hydroxylated monoclinic HfO2(001), with 7.6 bridging OH per nm², surface O atom (bonded to 2 Hf, and to Zr of the adsorbate; 0.1 Å below the adsorbate-free surface's top heavy atom; one of 2 alike) beside reacted ZrCp(NMe2)3 (turned into C11H24N3Zr (with H from the slab, on Hf and O)), coverage 0.95 per nm²
functional: PBEsol ΔSCF on r2SCAN+rVV10 geometries
remark: its lab check passed, but had no case like this; other products may be lower
core-level O 1s binding energy (from the vacuum level of the adsorbate-free surface, calibrated to one measured line): 534.92 eV
core-level O 1s binding-energy shift (relative to the substrate's own line): -0.48 eV

OH-terminated α-cristobalite SiO2(101) bearing 4.9 single Si–OH groups per square nanometer, surface O atom (bonded to H and Si, and to Sr of the adsorbate; 0.1 Å above the adsorbate-free surface's top heavy atom; one of 2 alike) beside intact adsorbed SrCp2, 0.61 nm⁻² coverage
functional: HSE06 ΔSCF on r2SCAN+rVV10 geometries
remark: its lab check passed, but had no case like this
core-level O 1s binding energy (from the vacuum level of the adsorbate-free surface, calibrated to one measured line): 538.65 eV
core-level O 1s binding-energy shift (relative to the substrate's own line): 0.70 eV